r2SCAN meta-GGA run on zinc-blende SiGe (F-43m), +5.4% shear strain between [110] and [001] finished: mean nearest-neighbour distance = 2.371 Å, minimum first-shell distance around Ge = 2.371 Å, maximum first-shell Ge–neighbour separation r_max = 2.434 Å
DFT (PBEsol) run on ZnGeN₂ (P3m1), on the lattice of ZnSiN2 finished: mean nearest-neighbour distance = 1.833 Å
r2SCAN meta-GGA run on AlI₃, ultrathin sheet, +2% biaxial strain in its plane finished: mean nearest-neighbour distance = 2.781 Å, vertical height h between the lowest and highest atoms = 3.163 Å, minimum first-shell distance around I = 2.781 Å, maximum first-shell I–neighbour separation r_max = 2.781 Å
DFT (PBEsol) run on SnTe₂, ultrathin sheet finished: mean nearest-neighbour distance = 2.935 Å, vertical height h between the lowest and highest atoms = 3.557 Å, a = 4.045 Å, mean bond length between the Te site and its 3 nearest neighbours = 2.935 Å
DFT (PBEsol) run on Ba₃Y₂S₆ (I4/mmm), +2.25% shear strain between [100] and [001] finished: mean nearest-neighbour distance = 2.708 Å, minimum first-shell distance around S = 2.508 Å, maximum first-shell S–neighbour separation r_max = 2.617 Å
DFT (PBEsol) run on NiBi₂SiO₆ (R3) finished: mean nearest-neighbour distance = 1.943 Å, a = 5.416 Å, length of lattice vector c = 13.14 Å, mean bond length between the Si site and its 6 nearest neighbours = 1.819 Å
DFT (PBEsol) run on In₂NAs (P-4m2), on the lattice of In2NP finished: mean nearest-neighbour distance = 2.282 Å, mean bond length between the As site and its 4 nearest neighbours = 2.525 Å
DFT (PBEsol) run on Pb₂Si₃ (Cm), on the lattice of Sn2Si3 finished: mean nearest-neighbour distance = 2.448 Å, mean bond length between the Pb site and its 4 nearest neighbours = 2.638 Å